Simulation summary

formula  system  method  remark  result
a-SiO2 slab with 4.1 surface OH per nm²  reaction [C6H4N3]* + MoO2Cl2 → Cl* + [C6H4N3]MoO2Cl at a full inhibitor layer of benzotriazole (bound by benzotriazole + OH* → C6H4N3* + H2O; 2.1 per nm²), less one molecule per cell,, 1.45 nm² supercell  r2SCAN+rVV10  an unconfirmed saddle; one patch of a glass that a learned potential made; the reference layer relaxed to a lower form; the slab has a lower form  atoms-in-molecules (AIM) charge of the reacting Si atom at the transition state 3.27 e; atoms-in-molecules (AIM) charge of the reacting N atom at the transition state -0.15 e; atoms-in-molecules (AIM) charge of the reacting Mo atom at the transition state 2.52 e; atoms-in-molecules (AIM) charge of the reacting Cl atom at the transition state -0.72 e
NH2/NH-terminated amorphous Si3N4 (4.3 NH2/nm², 4.3 NH/nm²)  reaction [C4H11N]* + HfCl4 → [C4H11N]·HfCl4* at a full inhibitor layer of butylamine (bound by BuNH2 → C4H11N*; 1.7 per nm²), 1.16 nm² supercell  r2SCAN+rVV10  an unconfirmed saddle; one patch of a glass that a learned potential made; the reference layer relaxed to a lower form; the slab has a lower form  atoms-in-molecules (AIM) charge of the reacting Si atom at the transition state 3.08 e; atoms-in-molecules (AIM) charge of the reacting N atom at the transition state -1.30 e; atoms-in-molecules (AIM) charge of the reacting Hf atom at the transition state 2.47 e